Computed values

crystal, symmetry, system, functional, remark, result
the gas-phase dissociative ionization e⁻ + MoO2Cl(NMe2) → MoOCl(NMe2) + O⁺ + 2 e⁻, -, -, PBE0-D3(BJ)//ωB97X-D3(BJ), not checked against measurements; a ground state's spin is unsure, thermochemical onset at 0 K 20.18 eV
F2(ads) on surface-fluorinated monoclinic-phase ZrO2(-111) with 18.0 F per 100 Å², -, 0.75 intact molecules per nm², HSE06-D3//r²SCAN+rVV10, "not checked against measurements; the surface is metastable, as it has a lower form; at best metastable, as a reacted form is lower in r2SCAN+rVV10", adsorption energy E_ads (negative = exothermic) -0.09 eV
gaseous AlF3(SMe2), -, name: (dimethyl sulfide)trifluoroaluminium, binary-encounter-Bethe (BEB) theory on Hartree-Fock orbitals with an ωB97M-V threshold, not checked against measurements, peak total electron-impact ionisation cross-section 12.8 Å²; electron energy E_max at peak ionization cross section 92 eV
Ge(100)-2×1 saturated with one OH and one H per dimer (OH groups aligned on one side of the row), -, "band of the bend of OH bonded to Ge and Hf (the higher in wavenumber of 2 such; one mode per cell) at the reacting site after the step O-H* + HfCl4 → O-HfCl3* + HCl, 1.3 nm² surface cell", r²SCAN+rVV10, "not checked against measurements; this method's intensities are noisy on Si and Ge, and weak ones by twofold or more; the product may have lower forms", "infrared intensity I⊥ (per cell, field perpendicular to the surface plane) 67 km/mol"
an extra Ir atom in amorphous Ta40W35Si25, -, "relaxed from the largest voids, mean over sites", r²SCAN, a learned potential made the glass, "electrons lost by Ir at its resting site (Bader analysis) -1.99 e; Bader volume of Ir at rest 20.7 Å^3; local moment on the Ir atom at its resting site 0.0 μ_B; d_min(Ir–X) at rest, X = any neighbouring atom 2.36 Å"
"thermal ALD of Ni2Si on Ni-terminated δ-Ni2Si(100) (axes b < a < c) from NiCp(NO), then SiCl4, then H2", -, "doses: 10 Pa for 2 s then 100 Pa for 10 s then 100 Pa for 10 s, with 5 s purges", a mean-field microkinetic model on optB88-vdW//rev-vdW-DF2 (worse than guessing on published processes), "this model missed its lab check; the precursor already loosens a ligand as it lands; the model has no sink for the precursor's carbon, so any that stays limits growth; self-limited growth; the amount may depend on the film's assumed reach", "net GPC (Ni, 200 °C) 2.2 atoms/nm²; net GPC (Si, 200 °C) 1.1 atoms/nm²"
gaseous [GaMe2(OEt)]2, -, -, PBE0-D3(BJ), -, "permanent dipole moment 0.08 D; highest occupied molecular orbital eigenvalue, ε_HOMO -6.96 eV; calculated HOMO-LUMO energy gap 6.63 eV; zero point energy 750.7 kJ/mol; standard-state entropy at 298 K 627 J/(mol K); harmonic vibrational frequency of the most intense IR band 1103 cm^-1"
a-GaZnO (Ga:Zn = 1:1), -, "O atom (bonded to 2 Ga and 1 Zn; 2.74 Å from the defect) at an O vacancy holding two H (charge +2; as one H on metal and a hydroxyl; the missing O was bonded to 2 Ga and 2 Zn; nearest metals Ga at 1.8 Å, Zn at 2.6 Å, Zn at 2.9 Å, Ga at 3.0 Å and Zn at 3.1 Å)", HSE06 on r²SCAN geometries, such values missed their lab check; a learned potential made the glass, electric quadrupole coupling constant C_Q of the O-17 nucleus 6.02 MHz
Co3O4, Fd-3m, -, optB88-vdW//rev-vdW-DF2, open d shells are described poorly without a U; on a k-mesh that can miss the band edges, calculated Eg 0.54 eV
gaseous TaCl(NH2), -, name: amidochlorotantalum, binary-encounter-Bethe (BEB) theory on Hartree-Fock orbitals with an ωB97M-V threshold, not checked against measurements; Hartree-Fock's electronic state may differ from DFT's; a ground state's spin is unsure; spin-contaminated, electron-impact total ionization cross section (TICS) at 50 eV 10.7 Å²; electron-impact total ionization cross section (TICS) at 70 eV 11.0 Å²; electron-impact total ionization cross section (TICS) at 100 eV 10.5 Å²; electron-impact total ionization cross section (TICS) at 200 eV 8.18 Å²; electron-impact total ionization cross section (TICS) at 500 eV 4.74 Å²; electron-impact total ionization cross section (TICS) at 1000 eV 2.86 Å²
β-Si3N4(0001) with 6.0 NH2 and 6.0 NH per nm², -, "band of the N-H stretch of weakly hydrogen-bonded NH bonded to two Si (one mode per cell) at the reacting site before the step N-H* + Hf(NMe2)4 → N-Hf(NMe2)3* + HNMe2, 1.5 nm² cell", r²SCAN+rVV10, such values missed their lab check in r2SCAN+rVV10; rough for a hydrogen-bonded group, anharmonic wavenumber estimated from a Morse potential 3221 cm^-1
O interstitial solute at the 86° (8 -9 1 5)/(4 -3 -1 -15) asymmetric GB in hcp-Ru, -, "MLIP stability rank 3/143 (rank 1 most stable), solute coverage 0.97 atoms/nm²", r²SCAN + Landauer transport, this method missed its lab check on pure metals' clean boundaries, additional specific resistance due to the solute 0.017 fΩ m²; Sharvin-corrected specific resistance 0.831 fΩ m²; mean electron reflectance with the (8 -9 1 5) grain as the incident side 54.8 %; mean electron reflectance with the (4 -3 -1 -15) grain as the incident side 60.6 %; Landauer conductance per unit cross-sectional area 0.6943 ×10¹⁵ S/m²
OH⁻-induced Si–Si cleavage of Si(SiH3)2F-SiH3 in water (cluster model for Si), -, "explicit solvation by 3 further H2O, 1 mol dm⁻³ etchant, by an associative mechanism", PBE0-D3(BJ)/SMD//B3LYP-D4, "this method missed its lab check; no saddle was found, so a constrained structure stands in for it", "ΔG(TS2, Si–Si cleavage) vs. separated reactants at 25 °C 21.4 kJ/mol"
gaseous OsO2Cl, -, name: chlorodioxoosmium, ωB97M-V//ωB97X-D3(BJ), -, Os 5d character of the added electron's orbital in the geometry-optimised anion 72 %; O 2p character of the added electron's orbital in the geometry-optimised anion 14 %; Cl 3p character of the added electron's orbital in the geometry-optimised anion 12 %; root-mean-square radius of the excess electron's orbital at the optimized anion geometry 1.5 Å
vacant O site in amorphous InGaZnO4 (270 K/ps quench), -, mean value over the sites, r²SCAN, "a learned potential made the glass; not checked against measurements; the RPA puts such levels lower in energy; some of its traps are shallow in r2SCAN, and may ionise in a larger cell", "transition level ε(2+/0) measured down from the CBM -0.31 eV; energy of the conduction band minimum relative to the (+2/0) transition level, after any downhill hop at each charge -0.37 eV; thermodynamic +2/0 transition level measured down from the CBM, both charges on a single site -0.17 eV"
inward diffusion of N at the Si-terminated tetragonal MoSi2(112) surface, -, "1.2 N atoms/nm², from its most stable site on the surface to that up to 2.15 Å deep", rev-vdW-DF2, not checked against measurements, ZPE-uncorrected overall barrier 2.24 eV; zero-point energy (ZPE) contribution to the activation barrier -0.04 eV; pre-exponential factor at 300 °C 9.6e+12 s⁻¹